Simulation summary

- monoclinic Ti₄Ta₂C₅(131) surface [C2/m, #12]: r2SCAN (remark: on (131), with the saddle 0.36 eV below the gas) dissociative adsorption barrier of gas-phase H₂O (r2SCAN) 0.00 eV
- monoclinic Hf₆C₅(131) surface [C2/m, #12]: r2SCAN (remark: on (131), with the saddle 0.71 eV below the gas) dissociative adsorption barrier of gas-phase H₂O (r2SCAN) 0.00 eV
- Cu2ZrSn [P63/mmc], (11-20) surface: r2SCAN (remark: on (11−20), with the saddle 0.57 eV below the gas) dissociative adsorption barrier of gas-phase H₂O (r2SCAN) 0.00 eV
- LuMnSn2 [Pbam], (001) surface: r2SCAN (remark: on (001), with the saddle 0.86 eV below the gas) dissociative adsorption barrier of gas-phase H₂O (r2SCAN) 0.00 eV
- orthorhombic CaCu₂Si(110) surface [Pnma, #62]: r2SCAN (remark: on (110), with the saddle 0.47 eV below the gas) dissociative adsorption barrier of gas-phase H₂O (r2SCAN) 0.00 eV
- Ni2TiSi [Fm-3m], (110) surface: r2SCAN (remark: on (110), with the saddle 0.71 eV below the gas) dissociative adsorption barrier of gas-phase H₂O (r2SCAN) 0.00 eV
- tetragonal BaZn₁₂(110) surface [I4/mmm, #139]: r2SCAN (remark: on the BaZn2 side of (110), with the saddle 0.06 eV below the gas) dissociative adsorption barrier of gas-phase H₂O (r2SCAN) 0.00 eV
- Nb2C [P-3m1], (0001) surface: r2SCAN (remark: on (0001), with the saddle 0.52 eV below the gas) dissociative adsorption barrier of gas-phase H₂O (r2SCAN) 0.00 eV
- AlB2-type ZrB₂(10-11) surface [P6/mmm, #191]: r2SCAN (remark: on (10−11), with the saddle 0.49 eV below the gas) dissociative adsorption barrier of gas-phase H₂O (r2SCAN) 0.00 eV
- Ti6SiC4 [Cmcm], (130) surface: r2SCAN (remark: on (130), with the saddle 0.74 eV below the gas) dissociative adsorption barrier of gas-phase H₂O (r2SCAN) 0.00 eV
- Zr3SiN [Cmcm], (130) surface: r2SCAN (remark: on (130), with the saddle 0.62 eV below the gas) dissociative adsorption barrier of gas-phase H₂O (r2SCAN) 0.00 eV
- ZrPt2Cu [Pmmn], (100) surface: r2SCAN (remark: on (100), with the saddle 0.62 eV below the gas) dissociative adsorption barrier of gas-phase H₂O (r2SCAN) 0.00 eV
- monoclinic Th₃IrTe₂(10-1) surface [C2/m, #12]: r2SCAN (remark: on (10−1), with the saddle 0.94 eV below the gas) dissociative adsorption barrier of gas-phase H₂O (r2SCAN) 0.00 eV
- orthorhombic Ta₂CoB₂(112) surface [Immm, #71]: r2SCAN (remark: on (112), with the saddle 0.70 eV below the gas) dissociative adsorption barrier of gas-phase H₂O (r2SCAN) 0.00 eV
- TbPt2In [P63/mmc], (11-20) surface: r2SCAN (remark: on (11−20), with the saddle 0.58 eV below the gas) dissociative adsorption barrier of gas-phase H₂O (r2SCAN) 0.00 eV
- SrNi2Si2N [I4/mmm], (101) surface: r2SCAN (remark: on (101), with the saddle 0.40 eV below the gas) dissociative adsorption barrier of gas-phase H₂O (r2SCAN) 0.00 eV
- cubic TaNb₆Ga(100) surface [Pm-3, #200]: r2SCAN (remark: on the Nb2Ga side of (100), with the saddle 0.63 eV below the gas) dissociative adsorption barrier of gas-phase H₂O (r2SCAN) 0.00 eV
- hexagonal Ni₂ZrGe(10-12) surface [P6₃/mmc, #194]: r2SCAN (remark: on (10−12), with the saddle 0.76 eV below the gas) dissociative adsorption barrier of gas-phase H₂O (r2SCAN) 0.00 eV
- tetragonal MgZr₄N₅(001) surface [I4/m, #87]: r2SCAN (remark: on (001), with the saddle 0.53 eV below the gas) dissociative adsorption barrier of gas-phase H₂O (r2SCAN) 0.00 eV
- WC-type CrC(11-21) surface [P-6m2, #187]: r2SCAN (remark: on (11−21), with the saddle 0.56 eV below the gas) dissociative adsorption barrier of gas-phase H₂O (r2SCAN) 0.00 eV
- cubic MgZr₃(100) surface [Pm-3m, #221]: r2SCAN (remark: on the Zr side of (100), with the saddle 0.72 eV below the gas) dissociative adsorption barrier of gas-phase H₂O (r2SCAN) 0.00 eV
- tetragonal NiMn₂N₂(110) surface [I4/mmm, #139]: r2SCAN (remark: on (110), with the saddle 0.07 eV below the gas) dissociative adsorption barrier of gas-phase H₂O (r2SCAN) 0.00 eV
- tetragonal Zr₃Sb(110) surface [I-4, #82]: r2SCAN (remark: on (110), with the saddle 0.82 eV below the gas) dissociative adsorption barrier of gas-phase H₂O (r2SCAN) 0.00 eV
- cubic TiTa₂Mo(110) surface [F-43m, #216]: r2SCAN (remark: on (110), with the saddle 0.78 eV below the gas) dissociative adsorption barrier of gas-phase H₂O (r2SCAN) 0.00 eV